Computed values

AgHg2FeTe4 in I-42m was studied in r2SCAN+rVV10, where its calculated minimum vertical gap between the valence and conduction bands equals 0.34 eV.
Within hybrid DFT (HSE06), Na8ZnMn2O3F8 in P3m1 is found to have a calculated minimum vertical gap between the valence and conduction bands of 1.97 eV, a calculated density of 3.34 g/cm3 and an E_hull (compound itself excluded from the hull) of 26 meV/atom.
Fe3ScO6 in R32 was studied in hybrid DFT (HSE06), where its calculated minimum vertical gap between the valence and conduction bands equals 3.56 eV, its calculated density equals 4.90 g/cm3 and its E_hull (compound itself excluded from the hull) equals 32 meV/atom.
MgMn2MoO6 in R-3m was studied in r2SCAN+U, where its calculated minimum vertical gap between the valence and conduction bands equals 1.21 eV.
NaSi2N3 in Cmc21 was studied in hybrid DFT (HSE06), where its calculated minimum vertical gap between the valence and conduction bands equals 5.84 eV, its calculated density equals 3.19 g/cm3 and its E_hull (compound itself excluded from the hull) equals -126 meV/atom.
Within r2SCAN+U+rVV10, KFeH4P4O14 in P-1 is found to have a calculated minimum vertical gap between the valence and conduction bands of 3.25 eV.
WS4 in Pc was studied in r2SCAN+rVV10, where its calculated minimum vertical gap between the valence and conduction bands equals 0.73 eV.
Within hybrid DFT (HSE06), LiAgFeNbO5 in C2 is found to have a calculated minimum vertical gap between the valence and conduction bands of 3.08 eV.